Formula	Symmetry	Theory	Result
TbGaI	No. 164	r2SCAN+D4	shear modulus 20 GPa; Young's modulus 50 GPa
C2H6P2S6	P21/c	r2SCAN+rVV10	density 1.88 g/cm³; energy above competing phases 13 meV/atom; cohesive energy 3.64 eV/atom
ZrPd6Au	No. 123	PBEsol	volume 15.4 Å³/atom
Ba2Sr(AsO4)2(0001) surface	No. 166	r2SCAN	ionization energy 4.49 eV